Computed values

Calculations on a gold dopant on a platinum site (Au_Pt) in trigonal Ge2Hf6Pt (space group No. 157) (substituted fraction x = 1/6) with mBEEF yield an electronic DOS in a window of about ±0.4 eV centered on the Fermi energy of 0.859 states/eV per atom.
With TM, we obtain for Si4AsN3O2 (space group P1) (remark: doubtful: it includes the strain energy of another functional's geometry) a formation enthalpy of -1.29 eV atom⁻¹.
With N12, we obtain for hexagonal S3Sc2Zr (space group No. 194) an electronic DOS in a window of about ±0.4 eV centered on the Fermi energy of 0.486 states/eV per atom.
With r2SCAN, we obtain for the (100) surface of tetragonal NiPt2Zn (space group No. 139) (7.8 Å thick) an electronic DOS in a window of about ±0.2 eV centered on the Fermi energy of 0.615 states/eV per atom, a DOS spin polarization near EF of -42.89 % and a maximum atom-resolved spin moment of 1.129 μB.
With r2SCAN, we obtain for a neutral missing cadmium atom (v_Cd) (site 6 of 6) in trigonal Cd3SSe2 (space group No. 156) (36-atom host supercell) an average outward relaxation of the first-neighbor shell around the defect of -0.211 Å and a largest displacement of a host atom of 0.242 Å.
With mBEEF, we obtain for the (11-20) surface of Cd2Zn2S3Se (space group R3m) (10.0 Å film) (remark: doubtful: it includes the strain energy of another functional's geometry) an E_surf of 0.35 J/m².
With r2SCAN, we obtain for the (100) surface of CdHg4Se2Te3 (space group I-4m2) (6.8 Å film) an E_surf of 0.20 J/m².
With r2SCAN, we obtain for the (100) surface of tetragonal Ba4BiOP (space group No. 107) (10.2 Å thick) a mean distance to the closest neighbouring atom of 2.871 Å, a film thickness (nucleus to nucleus) of 9.035 Å and a minimum atomic pair distance r_min of 2.528 Å.